Computed values

RbSr2Y2Ge2O8(AsO4) (I41/acd, No. 142), Ga atom occupying a Ge lattice site by the study of a defect (r2SCAN, against HSE06's band edges, with one trapped carrier's self-interaction removed) → dopant formation energy at mid-gap 0.99 eV
Rb2Ni9In2Sn5 (P-3m1, No. 164) by r2SCAN+rVV10 → average volume per atom 19.2 Å^3/atom
Bi2BeTa2O9 (Cc, No. 9) by DFT (r2SCAN) → calculated bandgap 3.34 eV
SiO2 (P-1) by r2SCAN+rVV10 → crystallographic density D_x 1.97 g/cc, ΔE vs. competing phases 48 meV per atom, cohesive energy of the solid 6.51 eV atom⁻¹ [experimental value: SiO2 (amorphous, fused quartz): density 2200 kg/m³ (298 K); SiO2 (phase not stated): cohesive energy 1861.3 kJ/mol (atomization enthalpy from thermochemical formation enthalpies)]